We ran DFT (PBEsol) on tetragonal WRu₄Al₃ (space group I4/mmm, no. 139) (remark: without LO-TO splitting) and found that its top optical phonon is 374 cm-1.